DFT results

When the (001) facet of TaRh2 (Cmcm) (9.7 Å film) is calculated with r²SCAN+SOC, the work function is 4.64 eV.

When Cr substituting for Mg in rock-salt MgSe (Fm-3m) (1 in 16) is calculated with PBEsol+SOC, the net spin moment of the cell is 4 μB, the largest spin moment on one atom is 3.597 μB and the largest orbital moment on one atom, in size is 0.006 μB.

We ran DFT-r2SCAN on the (10-10) facet of C14 CeOs2 (13.8 Å film) and found that its density of states within about 0.2 eV of the Fermi level is 1.660 states/eV per atom.

When the (001) facet of Co2Cu5 (C2/m) (7.6 Å film) is calculated with PBEsol+DMFT, the calculated band gap is 0.00 eV.

When neutral gallium on the aluminum site (site 1 of 3) in YGaAl6N8 (P-42m) (32-atom cell) is calculated with r²SCAN+D3(BJ)-ATM, the calculated widest gap near the Fermi level is 3.257 eV and the calculated gap between filled and empty levels is 3.257 eV.

When the (001) facet of GdScSb (P4/nmm) (8.2 Å film) is calculated with PBEsol+SOC, the surface energy is 0.84 J/m2.

When the (110) facet of VNi2Ga (P4/mmm) (3.7 Å film) is calculated with DFT (LDA) (remark: doubtful: it includes the strain energy of another functional's geometry), the surface energy is 2.36 J/m2.

We ran DFT-HSE06 on a chlorine-on-fluorine substitution in CaTiF6 (Fm-3m) (1 in 24) and found that its calculated widest gap near the Fermi level is 4.926 eV and its calculated gap between filled and empty levels is 4.926 eV.

When RuCo6Rh2 (Immm) is calculated with DFT-PBEsol, the volume is 11.1 Å³/atom.

When neutral carbon on the nitrogen site in Rb2HgC4N4 (I41/amd) (44-atom cell) is calculated with r²SCAN+rVV10, the net spin moment of the cell is 1 μB and the largest spin moment on one atom is 0.209 μB.

We ran DFT-PBEsol on a neutral vacancy on the cobalt sublattice (4-fold site) in FeCo6P4 (P-6m2) (33-atom cell, from the pure elements) (remark: not the ground state) and found that its defect formation energy is 0.88 eV.

When the (100) facet of AuAg2SiSe4 (I-42m) (11.5 Å film) is calculated with BEEF-vdW (remark: doubtful: it includes the strain energy of another functional's geometry), the surface energy is 0.24 J/m2.